ωB97M-V/SMD//B3LYP-D4 predicts that the intermediate in the aqueous cleavage of the Hf-N bond of HfF3-NHHf(OH)3 (a cluster model of the oxidised surface of a nitride of Hf) by HF (3 further explicit waters, etchant at 1 mol/L, a path on which the metal first binds the new group; at this point: with the bond whole and a new group other than water on the metal) has a Hf-N Wiberg bond order (bond to the leaving group) of 0.45, an intrinsic atomic orbital charge on the central Hf of 1.88 e, an intrinsic atomic orbital charge on the leaving N of -1.00 e and a Hf-O Wiberg bond order (new bond) of 0.37.